According to GGA-PBE, a two-dimensional structure of SnGeCr<sub>2</sub>Te<sub>6</sub> (remark: doubtful: the cell and its end members may not have kept one structure) has a mixing energy relative to isostructural GeCrTe<sub>3</sub> and SnCrTe<sub>3</sub> sheets of 3.699 meV atom⁻¹.